r²SCAN predicts that an O atom (bonded to 1 Ga and 3 Zn; 2.63 Å from the defect) at interstitial H (charge -1; as H on metal; nearest metals Ga at 1.6 Å, Zn at 2.0 Å, Ga at 2.7 Å, Ga at 2.8 Å and Zn at 3.0 Å) in a-InGaZnO₄ obtained at a quenching rate of 3 K ps⁻¹ (remark: not checked against measurements; a learned potential made the glass; usually not the lowest form at this charge; without the cell's charged background, about 0.2 eV higher per unit of positive charge; with the core hole its sign may differ) has an initial-state contribution to the O 1s binding energy shift from the average over O atoms in the defect-free film of 0.35 eV and a ΔEB(O 1s, initial state) with respect to the same site in the defect-free cell of -0.36 eV.